Simulation summary

[GGA-PBEsol] TaCu [P4/nmm], (101) slab, 10.4-Å-thick slab: work function = 4.65 eV
[r2SCAN0] Be8PO7 [Cm], close pair (remark: doubtful: it includes the strain energy of another functional's geometry): interaction energy of the pair (negative for attraction) = -4.815 eV
[GGA-PBEsol] SrZn2Al5 [Immm], Tl substitutional on Al (7-fold site), substituted fraction x = 1/20: density of states within about 0.4 eV of the Fermi level = 0.305 states/eV per atom
[GGA-PBEsol] LaPt4Ga6 [P-6m2], Pd substitutional on Pt (8-fold site), substituted fraction x = 1/12: density of states within about 0.4 eV of the Fermi level = 0.367 states/eV per atom
[r²SCAN] HfZr2MoC4 [R3m], neutral Zr-on-Hf antisite, 32-atom cell (remark: doubtful: the cells may differ in a second way, such as a distortion that only some of them made, so their differences needn't come from the stated change): mean outward shift of the defect site's first shell of neighbours = 0.030 Å, largest shift of a host atom = 0.172 Å
[GGA-PBEsol] Pt2Si [I4/mmm], Hf substituting for Pt, 1 in 16 (remark: doubtful): substitution energy = 1.00 eV
[HSE] Cu3In2 [P-3m1], (0001) slab, 10.8-Å-thick slab (remark: doubtful: it includes the strain energy of another functional's geometry): surface energy = 1.04 J/m2
[GGA-PBEsol] EuHg [Pm-3m], (110) slab, 10.7-Å-thick slab: mean distance to the nearest neighbour = 3.214 Å, distance between the film's outermost nuclei = 8.097 Å, shortest distance between two atoms = 3.196 Å
[GGA-PBEsol] Mg5In2Sn2 [C2/m]: formation energy = -0.11 eV/atom
[HSE] Cd3Zn2S4Te [Imm2], neutral Cd vacancy (site 3 of 3), 30-atom simulation cell (remark: doubtful: the run may have ended in a false, metastable or unconverged electronic or spin state): calculated widest gap near the Fermi level = 2.000 eV, calculated gap between filled and empty levels = 0.000 eV
[r2SCAN+rVV10] Ti3MoAl2 [P-3m1], (11-20) surface, 8.9 Å film: density of states within about 0.2 eV of the Fermi level = 0.901 states/eV per atom
[GGA-PBEsol] WAlO4 [C2/m], Rh substituting for Al, 1 in 6: substitution energy = 5.79 eV
[GGA-PBEsol] TiIrZnGa [F-43m], Sn substitutional on Ga, substituted fraction x = 1/8 (remark: doubtful: the moment doesn't fit the electron count, so bands are partly filled on this k-mesh): calculated gap between filled and empty levels = 0.000 eV
[GGA-PBEsol] Ti6RuCu5 [Cm], neutral Ru antisite on the Cu site (site 3 of 3), 36-atom cell, chemical potentials of the pure elements: formation energy = -0.02 eV
[r²SCAN] Mo3VS5Se3 [P3m1], neutral Se self-interstitial, 36-atom simulation cell: density of states within about 0.4 eV of the Fermi level = 0.130 states/eV per atom, spin polarisation near the Fermi level = -43.24 %, net spin moment of the cell = 2.479 μB, largest spin moment on one atom = 0.826 μB
[GGA-PBEsol] inverse Heusler Fe2CoGe, (110) slab, 4.0-Å-thick slab: surface energy = 2.16 J/m2
[r²SCAN] Mg3RhCu2In3 [P-62m], (10-10) surface, 13.1 Å film: surface energy = 0.87 J/m2
[r²SCAN] Ni2AuIn [P6mm]: formation energy = -0.01 eV/atom
[r²SCAN] CdZn5O6 [P31m]: lattice constant a = 5.726 Å, lattice constant c = 5.304 Å
[GGA-PBEsol] Hf2TiNi4Si4 [Immm], Ag substitutional on Ni, substituted fraction x = 1/12: substitution energy = 2.13 eV
[PBEsol+DMFT] Ru2Ni3Cu2 [R-3m]: largest lasting moment of a d shell in the paramagnet = 0.345 μB, largest instantaneous moment of a d shell = 1.577 μB, mass enhancement of the quasiparticles = 1.954
[BLYP] Mg2GeO4 [I41/amd], Ni substitutional on Mg, substituted fraction x = 1/8: net spin moment of the cell = 2 μB, largest spin moment on one atom = 1.520 μB
[r²SCAN] Hf2AgS4 [Fd-3m], Au substituting for Ag, 12.5% Au: lattice constant a = 10.63 Å, mean distance from the doped site to its 4 nearest neighbours = 2.453 Å, change in volume per atom = -0.136 %
[TASK] GaAlSe3 [Cmc21]: hole mass (harmonic mean over directions) = 1.205 m_e